DFT results

GaZnAsO (space group Pca21) by PBEsol => atomic volume 16.4 Å³ per atom
BF2 (space group P21/c), under 1 GPa pressure by r2SCAN+D3(BJ) => longest F–neighbour distance in the first coordination sphere 1.328 Å, relative change in volume ΔV/V_0 -6.736 %